La-Rh compound La₂Rh₇ (space group R3̄m) / r²SCAN / states at the Fermi level per eV per atom of its element (La 5d): 0.31 / states at the Fermi level per eV per atom of its element (La 4f): 0.052 / states at the Fermi level per eV per atom of its element (Rh 4d): 0.95
Ta6CrMn5 (space group Cmmm) / r²SCAN / states at the Fermi level per eV per atom of its element (Ta 5d): 0.14 / states at the Fermi level per eV per atom of its element (Cr 3d): 1.18 / states at the Fermi level per eV per atom of its element (Mn 3d): 0.57
Sc-Zr-Pt compound Sc₅ZrPt₆ (space group Immm) / r²SCAN / states at the Fermi level per eV per atom of its element (Sc 3d): 0.66 / states at the Fermi level per eV per atom of its element (Zr 4d): 0.92 / states at the Fermi level per eV per atom of its element (Pt 5d): 0.28
Ac-Ag-Au compound Ac₂AgAu₃ (space group Pmm2) / r²SCAN / states at the Fermi level per eV per atom of its element (Ac 6d): 0.92 / states at the Fermi level per eV per atom of its element (Ac 5f): 0.16 / states at the Fermi level per eV per atom of its element (Ag 4d): 0.034 / states at the Fermi level per eV per atom of its element (Au 5d): 0.053
Sc5Rh4Ga (space group P4/mmm) / r²SCAN / states at the Fermi level per eV per atom of its element (Sc 3d): 0.28 / states at the Fermi level per eV per atom of its element (Rh 4d): 0.26 / states at the Fermi level per eV per atom of its element (Ga 4s): 0.036 / states at the Fermi level per eV per atom of its element (Ga 4p): 0.23
Mg8IrPd2 (space group Immm) / r²SCAN / states at the Fermi level per eV per atom of its element (Ir 5d): 0.45 / states at the Fermi level per eV per atom of its element (Pd 4d): 0.11
CaBiO₃ (calcium bismuth oxide) (space group Pnma) / r²SCAN / states at the Fermi level per eV per atom of its element (Ca 3d): 0.027 / states at the Fermi level per eV per atom of its element (Bi 6s): 0.19 / states at the Fermi level per eV per atom of its element (Bi 6p): 0.058 / states at the Fermi level per eV per atom of its element (O 2p): 0.20
Ni-Ru-Pt compound NiRu₂Pt (space group Pmm2) / r²SCAN / states at the Fermi level per eV per atom of its element (Ni 3d): 1.02 / states at the Fermi level per eV per atom of its element (Ru 4d): 0.86 / states at the Fermi level per eV per atom of its element (Pt 5d): 0.59
Ta-Mo-Ir compound Ta₅Mo₄Ir (space group P4/mmm) / r²SCAN / states at the Fermi level per eV per atom of its element (Ta 5d): 0.30 / states at the Fermi level per eV per atom of its element (Mo 4d): 0.51 / states at the Fermi level per eV per atom of its element (Ir 5d): 0.62
ScIr3 (space group I4/mmm) / r²SCAN / states at the Fermi level per eV per atom of its element (Sc 3d): 0.32 / states at the Fermi level per eV per atom of its element (Ir 5d): 0.57
Zr-Pd-Pt compound ZrPd₂Pt₅ (space group Fmmm) / r²SCAN / states at the Fermi level per eV per atom of its element (Zr 4d): 0.32 / states at the Fermi level per eV per atom of its element (Pd 4d): 0.63 / states at the Fermi level per eV per atom of its element (Pt 5d): 0.88
CrFeAs2 (space group Pnnm) / r²SCAN / states at the Fermi level per eV per atom of its element (Cr 3d): 0.26 / states at the Fermi level per eV per atom of its element (Fe 3d): 1.23 / states at the Fermi level per eV per atom of its element (As 4s): 0.013 / states at the Fermi level per eV per atom of its element (As 4p): 0.18
Ti₂Mo₃Si₃ (titanium molybdenum silicide) (space group Ibam) / r²SCAN / states at the Fermi level per eV per atom of its element (Ti 3d): 0.79 / states at the Fermi level per eV per atom of its element (Mo 4d): 0.70 / states at the Fermi level per eV per atom of its element (Si 3p): 0.12
Zr-In-Bi compound Zr₄InBi₂ (space group I4̄2d) / r²SCAN / states at the Fermi level per eV per atom of its element (Zr 4d): 1.19 / states at the Fermi level per eV per atom of its element (In 5s): 0.014 / states at the Fermi level per eV per atom of its element (In 5p): 0.26 / states at the Fermi level per eV per atom of its element (Bi 6s): 0.008 / states at the Fermi level per eV per atom of its element (Bi 6p): 0.10
Zr-Ag-In compound Zr₄AgIn₅ (space group P4/mmm) / r²SCAN / states at the Fermi level per eV per atom of its element (Zr 4d): 0.91 / states at the Fermi level per eV per atom of its element (Ag 4d): 0.045 / states at the Fermi level per eV per atom of its element (In 5s): 0.040 / states at the Fermi level per eV per atom of its element (In 5p): 0.21
Sc₈PTe₃S₃ (space group R3̄m) / r²SCAN / states at the Fermi level per eV per atom of its element (Sc 3d): 0.61 / states at the Fermi level per eV per atom of its element (P 3p): 0.025 / states at the Fermi level per eV per atom of its element (Te 5s): 0.004 / states at the Fermi level per eV per atom of its element (Te 5p): 0.057 / states at the Fermi level per eV per atom of its element (S 3p): 0.028
CsKHg2Sb2 (space group P-3m1) / r2SCAN+rVV10 / states at the Fermi level per eV per atom of its element (Hg 5d): 0.006 / states at the Fermi level per eV per atom of its element (Sb 5s): 0.00 / states at the Fermi level per eV per atom of its element (Sb 5p): 0.071
Sc3ZrBi4 (space group Cmmm) / r2SCAN+rVV10 / states at the Fermi level per eV per atom of its element (Sc 3d): 0.42 / states at the Fermi level per eV per atom of its element (Zr 4d): 1.07 / states at the Fermi level per eV per atom of its element (Bi 6s): 0.004 / states at the Fermi level per eV per atom of its element (Bi 6p): 0.096
Rh-Ti-Ga compound Rh₂TiGa (space group Fm3̄m) / r²SCAN / states at the Fermi level per eV per atom of its element (Rh 4d): 0.79 / states at the Fermi level per eV per atom of its element (Ti 3d): 0.80 / states at the Fermi level per eV per atom of its element (Ga 4s): 0.012 / states at the Fermi level per eV per atom of its element (Ga 4p): 0.35
Ho-Ni-Al compound Ho₂Ni₂Al (space group Immm) / r²SCAN / states at the Fermi level per eV per atom of its element (Ho 5d): 0.50 / states at the Fermi level per eV per atom of its element (Ni 3d): 0.44 / states at the Fermi level per eV per atom of its element (Al 3p): 0.60
Y₃Zn₉Ge₂ (yttrium zinc germanide) (space group Immm) / r²SCAN / states at the Fermi level per eV per atom of its element (Y 4d): 0.73 / states at the Fermi level per eV per atom of its element (Zn 3d): 0.009 / states at the Fermi level per eV per atom of its element (Ge 4s): 0.024 / states at the Fermi level per eV per atom of its element (Ge 4p): 0.17
Sc-Pd-Cu compound Sc₂Pd₃Cu (space group P3̄m1) / r²SCAN / states at the Fermi level per eV per atom of its element (Sc 3d): 0.84 / states at the Fermi level per eV per atom of its element (Pd 4d): 0.20 / states at the Fermi level per eV per atom of its element (Cu 3d): 0.12
SrCuBiAs (strontium copper bismuth arsenide) (space group P4/nmm) / r2SCAN+rVV10 / states at the Fermi level per eV per atom of its element (Sr 4d): 0.30 / states at the Fermi level per eV per atom of its element (Cu 3d): 0.29 / states at the Fermi level per eV per atom of its element (Bi 6s): 0.040 / states at the Fermi level per eV per atom of its element (Bi 6p): 0.50 / states at the Fermi level per eV per atom of its element (As 4s): 0.019 / states at the Fermi level per eV per atom of its element (As 4p): 0.76
Tm-Cu-In compound TmCuIn (space group P6̄2m) / r²SCAN / states at the Fermi level per eV per atom of its element (Tm 5d): 0.51 / states at the Fermi level per eV per atom of its element (Cu 3d): 0.059 / states at the Fermi level per eV per atom of its element (In 5s): 0.020 / states at the Fermi level per eV per atom of its element (In 5p): 0.26
U-Fe-Al compound UFe₄Al₈ (space group I4/mmm) / r²SCAN / states at the Fermi level per eV per atom of its element (U 6d): 0.36 / states at the Fermi level per eV per atom of its element (U 5f): 1.23 / states at the Fermi level per eV per atom of its element (Fe 3d): 0.72 / states at the Fermi level per eV per atom of its element (Al 3p): 0.22
Fr3Mn2Cl8 (space group C2/m) / r2SCAN+U+rVV10 / states at the Fermi level per eV per atom of its element (Mn 3d): 1.01 / states at the Fermi level per eV per atom of its element (Cl 3p): 0.47
Ba-In-Bi compound Ba₂InBi₂ (space group Cmc2₁) / r2SCAN+rVV10 / states at the Fermi level per eV per atom of its element (Ba 5d): 0.23 / states at the Fermi level per eV per atom of its element (In 5s): 0.33 / states at the Fermi level per eV per atom of its element (In 5p): 0.21 / states at the Fermi level per eV per atom of its element (Bi 6s): 0.040 / states at the Fermi level per eV per atom of its element (Bi 6p): 0.33
CrNiB₃ (chromium nickel boride) (space group Cmcm) / r²SCAN / states at the Fermi level per eV per atom of its element (Cr 3d): 0.58 / states at the Fermi level per eV per atom of its element (Ni 3d): 0.50 / states at the Fermi level per eV per atom of its element (B 2p): 0.097
YIrP (yttrium iridium phosphide) (space group P2₁3) / r²SCAN / states at the Fermi level per eV per atom of its element (Y 4d): 0.22 / states at the Fermi level per eV per atom of its element (Ir 5d): 0.16 / states at the Fermi level per eV per atom of its element (P 3p): 0.081
PdIn (space group P213) / r²SCAN / states at the Fermi level per eV per atom of its element (Pd 4d): 0.19 / states at the Fermi level per eV per atom of its element (In 5s): 0.095 / states at the Fermi level per eV per atom of its element (In 5p): 0.31
Mn2Pd9Au (space group P4/mmm) / r²SCAN / states at the Fermi level per eV per atom of its element (Mn 3d): 0.15 / states at the Fermi level per eV per atom of its element (Pd 4d): 0.92 / states at the Fermi level per eV per atom of its element (Au 5d): 0.14
Th-Ir-Al compound ThIrAl (space group P6̄2m) / r²SCAN / states at the Fermi level per eV per atom of its element (Th 6d): 0.57 / states at the Fermi level per eV per atom of its element (Th 5f): 0.21 / states at the Fermi level per eV per atom of its element (Ir 5d): 0.24 / states at the Fermi level per eV per atom of its element (Al 3p): 0.35